Computed values

Task: estimate the rev-vdW-DF2 result for a single Ni-for-Ti substitution 2.8 Å deep in the Si/Ti-terminated C54-TiSi2(131) slab (a < b < c setting) (remark: this method missed its lab check on pure metals).
Answer: ΔE_subst with ferromagnetic Ni(s) as source and Ti(s) as sink 1.91 eV and energy of segregation from the corresponding site 4.6 Å deep to this site (negative if favorable) 0.15 eV